Calculations on monoclinic Si₂GeO₆ (space group C2) with r²SCAN (remark: doubtful: it includes the strain energy of another functional's geometry) yield an excess enthalpy over a mechanical mixture of P3221 SiO₂ and P3221 GeO₂ of 10.45 meV per atom.